DFT (r2SCAN) run on a-FeB (atomic ratio Fe:B = 70:30) (remark: a learned potential made the glass) finished: volumetric mass density = 7.148 g/cc, CN_avg = 12.0, average bond distance = 2.412 Å, energy of formation = -0.0215 eV/atom